uranium nickel germanide (UNi₂Ge₂) in I4/mmm, Nb_U, 1 of 6 replaced
functional: PBEsol
a: 3.944 Å
length of lattice vector c: 9.731 Å
average distance from the impurity site to the 16 nearest atoms: 3.062 Å
volume change per atom: -1.689 %

Hf2BiSb5 in Cm
functional: r2SCAN
V/N: 25 Å³/atom